Simulation summary

According to DFT (PBEsol), Ca2PdO4 [Fd-3m] has a DOS near EF (about ±0.4 eV) of 1.021 states/eV per atom and a maximum phonon frequency at Γ (simulation cell) of 579.8 1/cm.
According to WC, Cs6Pt3CP5 [P1] (far pair) (remark: doubtful: it includes the strain energy of another functional's geometry) has an E(pair) − E(isolated defects) of -0.162 eV.